formula & case & method & remark & result \\
\hline
isolated neutral Mn–Bi atom pair & lowest-lying state found, central collision (b = 0), energy in the centre-of-mass frame & scalar-relativistic MP2 & not checked against measurements & closest-approach distance at 1000 eV 0.662 Å; closest-approach distance at 3000 eV 0.4802 Å \\
F-covered monoclinic HfO$_{2}$($\bar{1}$11), 18.3 F atoms/nm² & ligand transfer F* + AlH(CH3)2 → H* + AlF(CH3)2, which hands H to a top Hf atom (originally bonded to 5 F and 3 O), 1.31 nm^2 surface supercell & ωB97M-V//r2SCAN+rVV10 & not checked against measurements; other bonds change too; the starting site has a lower form; the surface is metastable, as it has a lower form & reaction energy from the separated reactants to the separated products 0.02 eV; energy of reaction from the isolated reactants to the adsorbed products, without desorption -2.44 eV; desorption energy (E$_{des}$) of the gas-phase product 2.46 eV \\
gas-phase reaction In(NiPr2)3 → In(NHiPr)(NiPr2)2 + propene & - & ωB97M-V//PBE0-D3(BJ) & not checked against measurements & ΔH‡_298K for a single step 246.3 kJ/mol; ΔG‡ (298 K, 1 bar), one step 247 kJ/mol; ΔG‡ (500 K, 1 bar), one step 247 kJ/mol; ΔG‡ (700 K, 1 bar), one step 247 kJ/mol \\
the gas-phase dissociation Ru(EtCp)Et(CO)2 → Ru(EtCp)Et(CO) + CO & - & PBE0-D3(BJ)//ωB97X-D3(BJ) & not checked against measurements & BDE(0 K) 1.64 eV \\
[Ru(C$_{2}$H$_{5}$O$_{7}$P$_{2}$)(OH)(H$_{2}$O)$_{3}$]- (solvent: water) & octahedral, doublet, ligand bound by 2 phosphoryl O, protonated at alcohol O and phosphoryl O; ligand, in any protonation state: 1-hydroxyethane-1,1-diphosphonate & B3LYP-D4/C-PCM with no outer waters & - & d(O–H) of the most positively charged hydrogen 0.972 Å; vibrational ZPE 492.2 kJ/mol; ligancy of Ru 6 \\
the gas-phase reaction Cr(CO)5(PMe3) → Cr(CO)5 + PMe3 & - & CCSD(T)//PBE0-D3(BJ) & the program warned about an electronic state & BDE at 298 K 214.9 kJ/mol \\
bare WC(0001), ending in W & reaction Ru(EtCp)2 → C14H17Ru* + H* (by C-H scission; Ru(EtCp)2 = bis(ethylcyclopentadienyl)ruthenium), 10 Pa gas pressure, 0.88 nm² cell & transition-state theory on r2SCAN+rVV10 & this method missed its lab check on sticking probabilities; crowded by its periodic images & log10 k$_{r}$ (reverse reaction, k$_{r}$ in s⁻¹) at 250 °C 3.0; log10 of the probability of reaction per gas-surface collision at 250 °C 0.0 \\
CHCHCHC on Si-terminated CoSi$_{2}$(111) & - & rev-vdW-DF2 & - & net adsorbate charge (Bader partitioning of the electron density) -1.65 e; ΔΦ upon adsorption (1 adsorbate per 1.12 nm²) -0.48 eV; highest adsorbate normal-mode frequency (harmonic approximation) 3047 cm-1 \\